{"compound": "atomic sulfur (one atom) on freestanding 1L 1H-WSe₂ with one vacancy in the top Se sublayer", "system": "at the saddle point for passage through the sheet", "method": "r2SCAN+rVV10", "remark": "bonds of the sheet break open; within the noise", "3rd highest harmonic wavenumber of the guest with the sheet frozen [cm-1]": 87}
{"compound": "isolated Cl atom on free-standing pristine single-layer 1H-MoS₂", "system": "at the landing position", "method": "r2SCAN+rVV10", "remark": "within the noise", "harmonic vib. freq. of the guest (2nd highest, frozen host) [cm-1]": 54, "3rd highest harmonic wavenumber of the guest with the sheet frozen [cm-1]": 36}
{"compound": "single Cl atom on free-standing 1L h-BN with a four-atom vacancy of one B plus its three first neighbours", "system": "at the saddle point for passage through the sheet", "method": "r2SCAN+rVV10", "remark": "bonds of the sheet break open; within the noise", "3rd highest normal-mode wavenumber of the guest with the substrate frozen, imaginary modes negative [cm-1]": -53}